First-principles data

At the binary-encounter-Bethe (BEB) theory on G0W0 levels//ωB97X-D3(BJ) level, gaseous BrO2 (name: bromine dioxide) (remark: this method missed its lab check) shows a maximum total electron-impact ionization cross section of 6.71 Å².
According to r2SCAN+rVV10, an isolated Al adatom on free-standing single-layer antimonene (β phase) (remark: depends on the cell's size; not checked against measurements) has a formation energy for charge state q = 0, with μ_Al from face-centered cubic Al of 1.30 eV.
According to r2SCAN + harmonic transition-state theory, Cl interstitial migration in tungsten monocarbide in P-6m2 (at rest Cl takes a site of C and pushes that atom out, in the fastest direction, nearly isotropic, under 1 bar each of HCl and H2, as if the solution stayed dilute and no compound formed) (remark: not checked against measurements; the small cell strains the interstitial, raising its energy; the small cell strains the saddle, raising its energy; a lower path may have been missed) has a log₁₀ of the permeability Φ (atoms m⁻¹ s⁻¹) at 100 °C of -178.1, a log₁₀ of the permeability Φ (atoms m⁻¹ s⁻¹) at 400 °C of -91.0 and a log₁₀ of the permeability Φ (atoms m⁻¹ s⁻¹) at 800 °C of -50.5.
At the r²SCAN level, W segregant at the N-terminated Cu(111)/TiN(111) coincidence interface (one solute atom per 0.66 nm², matched at 4:3 surface cells, rotated by 30°, TiN strained by -2.4% and -2.4%) (remark: this method missed its lab check; an idealized interface, with no sites tried inside the TiN; the two sides sheared, so it depends on the coverage) shows a Rice-Wang embrittlement energy per solute atom, signed negative for embrittlers and positive for cohesion enhancers, solute ending up on the Cu fracture surface of 1.74 eV and a change in the Griffith work of interfacial separation due to the solute (solute on the Cu fracture surface) of 0.42 J m⁻².
According to r2SCAN with HSE06 band edges, Cd on Ba's site in rhombohedral BaTiO3 in R3m (in the growth that favours it most, with chemical potentials relative to the elements of 0 eV for Cd and -4.28 eV for Ba) (remark: not checked against measurements) has a formation energy in the +2 charge state with the Fermi level at the valence band maximum of -0.43 eV, a formation energy in the 0 charge state with the Fermi level at the valence band maximum of 1.05 eV and a defect formation enthalpy with the Fermi energy at midgap of 1.05 eV.
At the r²SCAN level, the Au_Si defect in beta-trisilicon tetranitride (charge -3, atom: Si with 4 N at 1.62 to 1.77 Å, 3.5 Å from the defect) shows a QTAIM atomic charge of Si in the ground state of 3.07 e and a Bader charge difference Δq of Si (defective minus pristine crystal) of -0.01 e.
At the r2SCAN+rVV10 level, the band of the antisymmetric C-H stretch of CH3 bonded to Ge (2 modes per cell) at the reacting site before the step CH3* + H* → CH4(g) (at two bonded surface atoms (Ge-CH3 and Ge-H)) on Si(110) slab with H atoms on the remaining surface sites (1.3 nm² cell) shows an ω_harm (lowest mode of the band) of 3129 cm-1 and a max. harmonic freq. in the band of 3152 cm-1.
At the optB88-vdW//rev-vdW-DF2 level, SiH2Cl2* → SiHCl2* + H* on Si-terminated Mo3Si(110) with 8.9 Si/nm² preadsorbed (1.35 nm² cell) (remark: the same calculation in rev-vdW-DF2 missed its lab check on clean surfaces' barriers) shows an Ea from the adsorbed reactant of 0.38 eV, an ETS − E(separately adsorbed products) of 1.16 eV and an apparent activation energy relative to the gas-phase reactant of -0.17 eV.
At the RPBE//rev-vdW-DF2 level, the reaction Ni(iPr-amd)2* → Ni(iPr-amd)* + iPr-amd* on Ni/Si-terminated NiSi(111) precovered with 3.9 I per nm² (1.54 nm² cell, iPr-amd: N,N'-diisopropylacetamidinate) (remark: the surface itself rearranges; the layer rearranges into a higher form than its reference, and a lower one may exist; close to its periodic image, so may depend on the cell's size; the path may rise further; a lower path may have been missed; getting through the layer probably has a higher barrier; only an estimate, as no saddle converged; the reactant is unbound in this method, so this means little) shows an Ea from the adsorbed reactant of 3.37 eV.
At the r2SCAN+rVV10 level, a polar o-phase (Pca21) HfO2 (011) film with 8 layers of metal ions and vacuum on both sides (polar axis c, with 3 × (O replaced by 2 F) on each face per 37 Å² cell) (remark: not checked against measurements; includes the effect of the field from its faces' net charge; the bare film is only metastable) shows a reaction energy ΔEr of the pristine film with HF, releasing H2O, per O replaced by 2 F (negative if favourable) of -2.191 eV.
According to r²SCAN, the Zn_Al–Zr_Al center in α-aluminum(III) oxide (in its lowest form at each charge) (remark: its two charges lie on unlike sites or axes; not checked against measurements) has an acceptor ionization energy (−/0) of 5.87 eV, a shift per unit pressure of the (0/-1) defect level measured from the valence band edge, ET − EV of 12 meV/GPa and a pressure coefficient of EC − ε(0/-1) of 38 meV/GPa.
According to rev-vdW-DF2, the reaction ScCp2Cl* → ScCp2* + Cl* on Al/Sc-terminated Al3Sc(111) precovered with 15.3 Al per nm² (2.03 nm² cell) (remark: this method missed its lab check on clean surfaces' barriers; the surface itself rearranges; the layer rearranges into a higher form than its reference, and a lower one may exist; only an estimate, as no saddle converged; it binds differently on the clean surface) has an ETS(covered) − ETS(clean), both relative to the gas phase of 0.21 eV.
According to optB88-vdW//rev-vdW-DF2, the dissociation of adsorbed CH3N(CH3)CH(O)CHN(CH3)CH3 into adsorbed CH3N(CH2)CHCH(O)N(CH3)CH3 and H on Co(0001) (remark: the same calculation in rev-vdW-DF2 missed its lab check) has an Ea from the adsorbed reactant of 0.87 eV.
According to LDA on r2SCAN+rVV10 geometries, a short-circuited Rh(111)/wurtzite Ga0.67Sc0.33N(0001)/Rh(111) capacitor (8 cation planes thick, ordered alloy with zigzag chains of the rarer cation, fcc Rh strained to fit the film, abrupt single-domain model) (remark: not checked against measurements) has an out-of-plane electric field Ez inside the film (negative if antiparallel to P) of 1.5 MV/cm.
At the binary-encounter-Bethe (BEB) theory on G0W0 levels//ωB97X-D3(BJ) level, gaseous Sb(NMe2)2 (name: bis(dimethylamido)antimony) (remark: not checked against measurements) shows a total electron-impact ionization cross section at 50 eV of 22.0 Å², a total electron-impact ionization cross section at 70 eV of 22.7 Å², a total electron-impact ionization cross section at 100 eV of 21.7 Å², a total electron-impact ionization cross section at 200 eV of 16.8 Å², a total electron-impact ionization cross section at 500 eV of 9.66 Å² and a total electron-impact ionization cross section at 1000 eV of 5.81 Å².
At the RPBE//rev-vdW-DF2 level, Cu(acac)2 adsorbed on Al-terminated θ-CuAl2(001) precovered with 16.4 H per nm² (1.83 nm² cell, acac: acetylacetonate) (remark: the same calculation in rev-vdW-DF2 missed its lab check on clean surfaces; the surface itself rearranges; the layer rearranges into a higher form than its reference, and a lower one may exist; it may split as it lands; may include a further rebuilding of the surface; the clean surface was searched harder than the layer; it binds differently on the clean surface) shows an E_ads − E_ads(clean surface), positive if weaker of 1.11 eV.